Computed values

r2SCAN gives CsHgS (I4/mmm) a theoretical energy gap of 2.18 eV.

GW (G₀W₀@r2SCAN) gives KCdAs (P4/nmm) (start: r²SCAN) a theoretical energy gap of 1.03 eV.

r2SCAN predicts that Li4ZnN2 (R-3m) has a theoretical energy gap of 1.48 eV.

HSE06 predicts that Ca13Mg8Te7O42 (Cm) has a theoretical energy gap of 4.89 eV.